Simulation summary

Within DFT-r2SCAN, Th2Rh2Ga in Immm is found to have a density of 11.53 g/cm³, a cohesive energy of 6.01 eV/atom and a states at Fermi level of 0.741 per eV per atom.